| formula | case | method | result |
|---|---|---|---|
| an isolated pair of neutral As and Cs atoms | lowest electronic state found | scalar-relativistic r²SCAN | energy of the next electron configuration found above the lowest at 0.7 Å separation 0.43 eV; energy of the next electron configuration found above the lowest at 2.2 Å separation 0.93 eV; energy of the next electron configuration found above the lowest at 2.4 Å separation 0.05 eV; energy of the next electron configuration found above the lowest at 2.6 Å separation 0.61 eV; energy of the next electron configuration found above the lowest at 2.8 Å separation 0.34 eV |
| an isolated pair of neutral O and P atoms | lowest electronic state found | scalar-relativistic r²SCAN | energy of the next electron configuration found above the lowest at 0.125 Å separation 0.66 eV; energy of the next electron configuration found above the lowest at 0.15 Å separation 0.35 eV; energy of the next electron configuration found above the lowest at 0.7 Å separation 0.92 eV |
| an isolated pair of neutral He and Ca atoms | lowest electronic state found | scalar-relativistic r²SCAN | energy of the next electron configuration found above the lowest at 1.3 Å separation 0.81 eV; energy of the next electron configuration found above the lowest at 1.4 Å separation 0.79 eV; energy of the next electron configuration found above the lowest at 1.5 Å separation 0.79 eV; energy of the next electron configuration found above the lowest at 1.6 Å separation 0.79 eV; energy of the next electron configuration found above the lowest at 1.8 Å separation 0.83 eV; energy of the next electron configuration found above the lowest at 2 Å separation 0.88 eV |
| free pair of neutral ruthenium and lead atoms | energetically most favorable electronic state identified | scalar-relativistic r²SCAN | energy of the next electron configuration found above the lowest at 2.2 Å separation 0.59 eV; energy of the next electron configuration found above the lowest at 2.4 Å separation 0.52 eV |